We ran optPBE-vdW on PtTa₂Te₃Se₃ (Cm) (remark: doubtful: it includes the strain energy of another functional's geometry) and found that its energy of mixing ΔE_mix (reference states: PtTa₂Se₆ and PtTa₂Te₆, both in space group C2/m) is 5.123 meV atom⁻¹.